First-principles data

formula, symmetry, case, method, remark, result, expt.
Bi2ZnO4, P4/ncc, -, r2SCANh, -, ε_inf 4.96; frequency of the lowest-lying optic mode at the zone centre -73 cm⁻¹; frequency of the highest optical mode at the Γ point (LO–TO splitting included) 600 cm⁻¹, -
ordered HgSn0.5Si0.5P2, I-4, -, r2SCAN meta-GGA, -, "aa component of the lattice thermal conductivity tensor at 300 K (BTE with r2SCAN force constants) 1.99 W/m-K; κph(300 K) parallel to b from the Peierls–Boltzmann equation at the r²SCAN level 1.99 W/m-K; κph ∥ c (300 K, BTE, r2SCAN) 1.70 W/m-K; phonon MFP at 50% of cumulative κL at 300 K from the Boltzmann transport equation with r2SCAN 79.3 nm; κL (avg., isotopically pure, 300 K, r2SCAN-BTE) 1.92 W/m-K; τ_4ph⁻¹/τ_tot⁻¹ for heat-carrying modes (r2SCAN-BTE, T = 300 K) 28.7 %", -
post-perovskite aluminum(III) oxide, -, -, "r2SCAN0, of the electrons alone, at long wavelengths", -, n_max − n_min 0.017; index of refraction (n) 1.767, "Al2O3 (corundum, R-3c): size of the birefringence = 0.008 (single crystal, visible); Al2O3 (sapphire): refractive index = 1.75 (mean value)"
Co4Ge3Sb6Te3(01-12), R-3, no spin, r2SCAN meta-GGA, may be polar, specific surface energy 0.95 J m⁻², -